First-principles data

SnPbSeTe in Pmn21, No. 31, at 1.5 gigapascals by TASK -> computed band gap 0.97 eV
Ir4C in Pm-3m, No. 221 by PBE -> density of states at the Fermi level 1.244 states/eV per atom
SnBiSbTe4, sheet, -3% in-plane biaxial strain by PBE0@PBE -> computed smallest direct gap 1.569 eV
ordered KTa0.5Nb0.5O3 in R3m, No. 160, -0.75% isotropic strain within the (0001) plane by PBE -> mean electron effective mass 0.53 electron masses